First-principles data

formula	symmetry	functional	minimum principal-axis plasma energy ħω_p,min [eV]	ωp,mid/ωp,max (principal values)	flat-surface absorptance averaged over the solar spectrum [%]	daylight transmittance at a film thickness of 10 nm [%]	LSPR quality factor −ε′/ε″ (λ = 633 nm)	spectral reflectance at 633 nm [%]
Ta2Al4C5	R-3m	r2SCAN	0.97	1	59	46	0.00	29